Te3Se [Im-3m] by r²SCAN+rVV10 → V/N 29.4 Å^3/atom
Pd<sub>2</sub>SeBr<sub>2</sub> [I4<sub>1</sub>/amd] by r²SCAN+rVV10 → calculated min. direct gap 1.04 eV
SrZnNiF<sub>6</sub> [P-31c] by HSE06 hybrid DFT → calculated energy band gap 6.34 eV
Sr2GaSnP [P21/m] by HSE06 hybrid DFT → calculated min. direct gap 0.79 eV, calculated band gap including spin-orbit coupling 0.18 eV, calculated minimum direct band gap with spin-orbit coupling 0.79 eV